Y2IrAlH12 (R3m) was studied in r2SCANh, where its total magnetic moment per atom equals 0.00 μ_B/atom.

Within HSE06 hybrid DFT, Cu5Sc3Se7 (P3) is found to have a calculated E<sub>gap</sub> of 1.49 eV.